Computed values

Na3Al(BO3)2 [P-3m1] by DD-RSH-CAM → calculated difference between the lowest direct and fundamental band gaps (E_dir − Eg) in DD-RSH-CAM 0.00 eV
Ba2SiS4 [Pnma, orthorhombic] by DD-RSH-CAM with spin-orbit coupling → calculated difference between the lowest direct and fundamental band gaps (E_dir − Eg) in DD-RSH-CAM 0.00 eV
Cs2K3AgAs2 [R-3m, rhombohedral] by DD-RSH-CAM with spin-orbit coupling → calculated difference between the lowest direct and fundamental band gaps (E_dir − Eg) in DD-RSH-CAM 0.16 eV
Li4NF [I41/a, tetragonal] by DD-RSH-CAM → calculated difference between the lowest direct and fundamental band gaps (E_dir − Eg) in DD-RSH-CAM 0.14 eV
CaCl2 [Fm-3m, cubic] by DD-RSH-CAM → calculated difference between the lowest direct and fundamental band gaps (E_dir − Eg) in DD-RSH-CAM 0.00 eV
KMgP [P4/nmm, tetragonal] by DD-RSH-CAM → calculated difference between the lowest direct and fundamental band gaps (E_dir − Eg) in DD-RSH-CAM 0.04 eV
LiZnP [F-43m] by DD-RSH-CAM with spin-orbit coupling → calculated difference between the lowest direct and fundamental band gaps (E_dir − Eg) in DD-RSH-CAM 0.90 eV
chalcopyrite CaGeN2 by DD-RSH-CAM with spin-orbit coupling → calculated difference between the lowest direct and fundamental band gaps (E_dir − Eg) in DD-RSH-CAM 0.00 eV
hexagonal LiBH4 by DD-RSH-CAM → calculated difference between the lowest direct and fundamental band gaps (E_dir − Eg) in DD-RSH-CAM 0.40 eV
NaCaY2F9 [P63, hexagonal] by DD-RSH-CAM with spin-orbit coupling → calculated difference between the lowest direct and fundamental band gaps (E_dir − Eg) in DD-RSH-CAM 0.01 eV
NaAsS2 [P21/c] by DD-RSH-CAM with spin-orbit coupling → calculated difference between the lowest direct and fundamental band gaps (E_dir − Eg) in DD-RSH-CAM 0.00 eV
InBr [Pm-3m, cubic] by DD-RSH-CAM with spin-orbit coupling → calculated difference between the lowest direct and fundamental band gaps (E_dir − Eg) in DD-RSH-CAM 0.05 eV